Calculated properties

Crystal & System & Method & Remark & Result \\
\hline
an O vacancy near the interface of amorphous SiO2 on β-Ga2O3(-201) & 5.1 Å into the amorphous SiO2 from interface 1, total charge 0, reaction: Si-Si + H2O → Si-OH + H-Si & r²SCAN + harmonic transition-state theory & one path at one site in one model; an end point may not be fully relaxed; only H's modes are counted, with one too many at the saddle; no tunnelling; not checked against measurements & forward kinetic isotope effect, kH/kD, at 125 °C 2.3; forward kinetic isotope effect, kH/kD, at 400 °C 1.5 \\
O vacancy near the nitrided SiO2/4H-SiC interface (polar faces) & 2.1 Å into the amorphous SiO2 from interface 1, the Si face, (0001), of 4H-SiC against nitrided SiO2, total charge +1, reaction: Si-H-Si → Si-Si + H on a nearby anion & r²SCAN + harmonic transition-state theory & one path at one site in one model; only H's modes are counted; no tunnelling; not checked against measurements & forward kinetic isotope effect, kH/kD, at 125 °C 1.4; forward kinetic isotope effect, kH/kD, at 400 °C 1.4; kr,H/kr,D at 125 °C 3.7; kr,H/kr,D at 400 °C 2.2 \\
N3≡Ga• dangling bond near the SiO2/Al0.25Ga0.75N polar-face interfaces & 0.6 Å into the Al0.25Ga0.75N from interface 1, the metal face, (0001), of Al0.25Ga0.75N against SiO2, total charge 0, reaction: among the atoms of Ga-H + H′2, a step that breaks Ga-H and H-H and forms Ga-O and H-H & r²SCAN + harmonic transition-state theory & one path at one site in one model; a more direct path may be much lower; the H2 is bound to the site; only H's modes are counted; no tunnelling; not checked against measurements & forward kinetic isotope effect, kH/kD, at 125 °C 2.3; forward kinetic isotope effect, kH/kD, at 400 °C 2.0 \\
terminal O with a dangling bond, attached to one Si, near the interface of SiO2 on Si(001) in model 3 & 5.3 Å into the amorphous SiO2 from interface 1, total charge 0, reaction: O-H → bare O + H on a nearby anion & r²SCAN + harmonic transition-state theory & one path at one site in one model; only H's modes are counted; no tunnelling; not checked against measurements & forward kinetic isotope effect, kH/kD, at 125 °C 2.6; forward kinetic isotope effect, kH/kD, at 400 °C 2.0; kr,H/kr,D at 125 °C 2.7; kr,H/kr,D at 400 °C 2.0 \\
near-interface O vacancy in Al2O3/4H-SiC(0001) & 2.9 Å into the amorphous Al2O3 from interface 1, the Si face, (0001), of 4H-SiC against Al2O3, total charge +1, reaction: H in the O vacancy → the vacancy + H on a nearby anion & r²SCAN + harmonic transition-state theory & one path at one site in one model; only H's modes are counted; no tunnelling; not checked against measurements & forward kinetic isotope effect, kH/kD, at 125 °C 2.1; forward kinetic isotope effect, kH/kD, at 400 °C 1.7; kr,H/kr,D at 125 °C 4.4; kr,H/kr,D at 400 °C 2.6 \\
Ge DB backed by three Ge atoms near the Ge(111)/GeO2 interface & 0.9 Å into the Ge from interface 2, total charge 0, reaction: Ge• + H2 → Ge-H + H & r²SCAN + harmonic transition-state theory & one path at one site in one model; the released atom ends up bonded, not free; only H's modes are counted; no tunnelling; not checked against measurements & forward kinetic isotope effect, kH/kD, at 125 °C 4.8; forward kinetic isotope effect, kH/kD, at 400 °C 2.9; kr,H/kr,D at 125 °C 4.1; kr,H/kr,D at 400 °C 2.2 \\
a regular O atom near the interface of amorphous SiO2 on rutile SnO2(101) & 5.8 Å into the amorphous SiO2 from interface 1, total charge +1, reaction: O-H → H on another O, sought towards the channel's middle & r²SCAN + harmonic transition-state theory & one path at one site in one model; only H's modes are counted; no tunnelling; not checked against measurements & forward kinetic isotope effect, kH/kD, at 125 °C 3.7; forward kinetic isotope effect, kH/kD, at 400 °C 2.3; kr,H/kr,D at 125 °C 3.4; kr,H/kr,D at 400 °C 2.2 \\
Si_2O≡Si dangling bond near the Si(001)/HfSiO4 interface & 0.6 Å into the Si from interface 2, the lower (001) face of Si against HfSiO4, total charge 0, reaction: Si-H + HF → Si-F + H2 & r²SCAN + harmonic transition-state theory & one path at one site in one model; an end point may not be fully relaxed; more than one step, with one saddle converged; HSE06 and r2SCAN have different tops; only H's modes are counted; no tunnelling; not checked against measurements & forward kinetic isotope effect, kH/kD, at 125 °C 2.6; forward kinetic isotope effect, kH/kD, at 400 °C 2.0; kr,H/kr,D at 125 °C 1.5; kr,H/kr,D at 400 °C 1.7 \\
an As dangling bond (backed by two Ga) near the interface of Al2O3 on As-terminated GaAs(001) & 0.7 Å into the GaAs from interface 1, the upper As-terminated (001) face of GaAs against Al2O3, total charge 0, reaction: among the atoms of As-H + H2O, a step that breaks As-H and O-H and forms As-As, Al-O and H-H & r²SCAN + harmonic transition-state theory & one path at one site in one model; a more direct path may be much lower; only H's modes are counted; no tunnelling; not checked against measurements & forward kinetic isotope effect, kH/kD, at 125 °C 3.9; forward kinetic isotope effect, kH/kD, at 400 °C 2.4; kr,H/kr,D at 125 °C 2.4; kr,H/kr,D at 400 °C 2.2 \\